At the r2SCAN level, Cr2Ru2C [P63/mmc] shows a volume of 11.2 Å³/atom.
According to r2SCAN+U, MnVOF5 [P1] has a maximum atomic magnetic moment μ_max of 4.10 μB, a μ_0M_s of 0.60 T and a lowest energy among non-FM spin configurations, referenced to FM of 0.8 meV per magnetic atom.